{"formula": "CsRbMn2Br6", "sg": "P-6m2", "xc": "r2SCAN", "remark": "not the ground state", "G_Hill [GPa]": 4.11, "Young's modulus (Voigt–Reuss–Hill average) [GPa]": 11.32, "maximum local spin moment [μB]": 4.596, "formation energy referenced to the P63/mmc phases of CsMnBr3 and RbMnBr3 [meV atom⁻¹]": 1.003, "Hill-averaged Poisson ratio": 0.378}
{"formula": "Ti6ZnTe2", "sg": "P-62m", "xc": "PET-MAD-S 1.6 (machine-learned potential)", "G_Hill [GPa]": 52.21, "Young's modulus (Voigt–Reuss–Hill average) [GPa]": 136.5, "second-order elastic constant C11 [GPa]": 194.2, "second-order elastic constant C12 [GPa]": 93.84, "second-order elastic constant C13 [GPa]": 81.83, "second-order elastic constant C33 [GPa]": 166.3}
{"formula": "InSbTe2", "sg": "R-3m", "xc": "PBEsol", "G_Hill [GPa]": 22.74, "Young's modulus (Voigt–Reuss–Hill average) [GPa]": 57.31, "second-order elastic constant C11 [GPa]": 73.38, "second-order elastic constant C12 [GPa]": 22.21, "second-order elastic constant C13 [GPa]": 30.91}
{"formula": "Sc6Te2Se", "sg": "C2/m", "xc": "PET-MAD-S 1.6 (machine-learned potential)", "G_Hill [GPa]": 38.14, "Young's modulus (Voigt–Reuss–Hill average) [GPa]": 96.71, "Hill-averaged Poisson ratio": 0.268, "aggregate compressional wave velocity V_P [km/s]": 4.966, "v_t (polycrystal) [km/s]": 2.796, "Debye characteristic temperature from elastic data [K]": 326.4}
{"formula": "TiTa4W5", "sg": "P4/mmm", "xc": "PET-MAD-S 1.6 (machine-learned potential)", "G_Hill [GPa]": 50.37, "Young's modulus (Voigt–Reuss–Hill average) [GPa]": 138.9, "second-order elastic constant C11 [GPa]": 249.3, "second-order elastic constant C12 [GPa]": 161.6, "second-order elastic constant C13 [GPa]": 164.5, "second-order elastic constant C33 [GPa]": 242.7}
{"formula": "Rb2ReBr6", "sg": "Fm-3m", "xc": "PBEsol", "remark": "not the ground state", "G_Hill [GPa]": 7.02, "Young's modulus (Voigt–Reuss–Hill average) [GPa]": 17.88, "second-order elastic constant C11 [GPa]": 20.00, "second-order elastic constant C12 [GPa]": 9.79, "second-order elastic constant C44 [GPa]": 8.69, "maximum local spin moment [μB]": 2.298}
{"formula": "Ga5NPAs3", "sg": "Cm", "xc": "PBEsol", "G_Hill [GPa]": 49.40, "Young's modulus (Voigt–Reuss–Hill average) [GPa]": 123.7, "Hill-averaged Poisson ratio": 0.252, "theoretical Vickers hardness (H_v, empirical model) [GPa]": 7.460, "aggregate compressional wave velocity V_P [km/s]": 5.306, "v_t (polycrystal) [km/s]": 3.056}
{"formula": "Nb2Co7", "sg": "C2/m", "xc": "PET-OMat-S (machine-learned potential)", "remark": "doubtful", "G_Hill [GPa]": 66.90, "Young's modulus (Voigt–Reuss–Hill average) [GPa]": 179.3, "Hill-averaged Poisson ratio": 0.340, "aggregate compressional wave velocity V_P [km/s]": 5.503, "v_t (polycrystal) [km/s]": 2.709, "Debye characteristic temperature from elastic data [K]": 394.4}
{"formula": "V4Mo5", "sg": "C2/m", "xc": "SevenNet-l3i5 (machine-learned potential)", "G_Hill [GPa]": 45.71, "Young's modulus (Voigt–Reuss–Hill average) [GPa]": 128.9, "Hill-averaged Poisson ratio": 0.410, "aggregate compressional wave velocity V_P [km/s]": 5.914, "v_t (polycrystal) [km/s]": 2.308, "Debye characteristic temperature from elastic data [K]": 318.0}
{"formula": "CsKO8BrCl", "sg": "R3m", "xc": "r2SCAN", "G_Hill [GPa]": 7.24, "Young's modulus (Voigt–Reuss–Hill average) [GPa]": 19.12, "formation energy referenced to the R-3m phases of CsKO8Cl2 and CsKO8Br2 [meV atom⁻¹]": 1.159, "Hill-averaged Poisson ratio": 0.321, "aggregate compressional wave velocity V_P [km/s]": 2.906, "v_t (polycrystal) [km/s]": 1.493}